Computed values

When YScAlInN$_{4}$ (space group #8) is calculated with SCAN (remark: doubtful: it includes the strain energy of another functional's geometry), the excess enthalpy over a mechanical mixture of C2/m YSc$_{2}$InN$_{4}$ and C2/m YAl$_{2}$InN$_{4}$ is 38.70 meV per atom.